Simulation summary

[PBEsol ΔSCF on r2SCAN+rVV10 geometries] bare GaAs (110) substrate, surface Ga atom (bonded to 3 As, and to N of the adsorbate; 0.4 Å below the adsorbate-free surface's top heavy atom) beside intact adsorbed HNMe2, coverage 0.74 per nm² (remark: its lab check passed, but had no case like this; its calibration, in a metal, may not carry over): binding energy E_b of the gallium 2p3/2 level with respect to the vacuum level of the surface without adsorbates (calibrated to one measured line) = 1121.71 eV
[r2SCAN ΔSCF on r2SCAN+rVV10 geometries] bare In0.5Ga0.5As (110) substrate, surface Ga atom (bonded to 3 As, and to N of the adsorbate; 0.6 Å below the adsorbate-free surface's top heavy atom) beside intact adsorbed N2H4, coverage 0.69 per nm² (remark: its lab check passed, but had no case like this; the alloy is an ordered stand-in; its calibration, in a metal, may not carry over): binding energy E_b of the gallium 2p3/2 level with respect to the vacuum level of the surface without adsorbates (calibrated to one measured line) = 1121.76 eV
[HSE06 ΔSCF on r2SCAN+rVV10 geometries] pristine (010) facet of β-phase Ga2O3, surface Ga atom (bonded to 4 O; 0.7 Å below the adsorbate-free surface's top heavy atom) beside reacted H2S (split into SH (on Ga) and H (on O)), coverage 0.73 per nm² (remark: its lab check passed, but had no case like this; the surface is metastable, as it has a lower form; its calibration, in a metal, may not carry over; other products may be lower): binding energy E_b of the gallium 2p3/2 level with respect to the vacuum level of the surface without adsorbates (calibrated to one measured line) = 1124.22 eV
[HSE06 ΔSCF on r2SCAN+rVV10 geometries] In2O3(111) (bixbyite, hydroxylated, bridging OH: 3.4 nm⁻²), Ga atom (in C2H6GaO; bonded to O and C, and to 2 O of the surface) of the adsorbed product of the step O-GaEt2* + H2O → O-GaEt(OH)* + C2H6 (earlier: GaEt3 binds at O-H and loses Et as C2H6), coverage 0.56 per nm² (remark: its lab check passed, but had no case like this; its calibration, in a metal, may not carry over; the product may have lower forms): binding energy E_b of the gallium 2p3/2 level with respect to the vacuum level of the surface without adsorbates (calibrated to one measured line) = 1121.52 eV
[r2SCAN ΔSCF on r2SCAN+rVV10 geometries] amorphous InGaZnO4 bearing 6.9 OH groups per square nanometer, surface Ga atom (bonded to 3 O, and to N of the adsorbate; 0.9 Å below the adsorbate-free surface's top heavy atom) beside reacted Hf(NEtMe)4 (turned into C12H33HfN4 (with H from the slab, on Ga and O)), coverage 0.43 per nm² (remark: its lab check passed, but had no case like this; one small patch, and a learned potential made the glass; the surface is metastable, as it has a lower form; its calibration, in a metal, may not carry over; other products may be lower): binding energy E_b of the gallium 2p3/2 level with respect to the vacuum level of the surface without adsorbates (calibrated to one measured line) = 1121.92 eV